Computed values

a-InGaZnO (In:Ga:Zn = 1:1:4), In atom (bonded to 4 O; to 5 O without the defect; 1.59 Å from the defect) at an O vacancy with one H 3.8 Å away (charge -1; as H on metal; the missing O was bonded to 1 In, 1 Ga and 2 Zn; the metals nearest to the vacant site are Zn at 1.6 Å, In at 1.6 Å, Zn at 2.1 Å, Zn at 2.4 Å and Ga at 2.9 Å)
functional: LAK on r²SCAN geometries
remark: such values missed their lab check, which had only other elements; a learned potential made the glass; it may ionize in a larger cell; metals trap two of the electrons, and in HSE06 such forms are almost never as stable as charge +1; the sign means little, as η is near 1
quadrupole coupling constant C_Q of ¹¹⁵In: 207 MHz